{"compound": "conversion of one adsorbed N2H4 to 2 adsorbed NH2 species on the molybdenum (110) surface precovered by PF3 at an areal density of 3.6 per nm²", "system": "1.12 nm² cell", "method": "rev-vdW-DF2", "remark": "this method missed its lab check on clean surfaces' barriers; any barrier to entering the layer is left out", "ETS − E(gas-phase reactant) [eV]": -1.97}
{"compound": "SiH3N(CH3)2* → N(CH3)2* + SiH3* step on Si-terminated tetragonal-phase MoSi2(112) at a pre-coverage of 16.9 Si nm⁻²", "system": "1.24 nm² cell", "method": "optB88-vdW//rev-vdW-DF2", "remark": "the same calculation in rev-vdW-DF2 missed its lab check on clean surfaces' barriers; the layer has a lower arrangement that the search missed; the surface itself rearranges; the layer rearranges into a lower form than its reference", "ETS − E(gas-phase reactant) [eV]": -0.85, "change in transition-state energy from the clean surface, with both energies relative to the gas [eV]": -0.02}
{"compound": "elementary step Al(CH3)3* → Al(CH3)2* + CH3* over the Al termination of RuAl(100) in the presence of preadsorbed fluorine (14.9 atoms/nm²)", "system": "1.07 nm² cell", "method": "RPBE//rev-vdW-DF2", "remark": "the surface itself rearranges; any barrier to entering the layer is left out", "ETS − E(gas-phase reactant) [eV]": 0.92}
{"compound": "the reaction SiCl4* → SiCl3* + Cl* on Si-terminated tetragonal WSi2(112) precovered with 12.1 O per nm²", "system": "1.24 nm² cell", "method": "optB88-vdW//rev-vdW-DF2", "remark": "the same calculation in rev-vdW-DF2 missed its lab check on clean surfaces' barriers; the barrier may be too high, as the path starts above the reactants' lowest state; the surface itself rearranges; the layer rearranges into a higher form than its reference, and a lower one may exist; may include a further rebuilding of the surface; the barrier may be too low, as DFT didn't follow the whole path", "ETS − E(gas-phase reactant) [eV]": 1.33}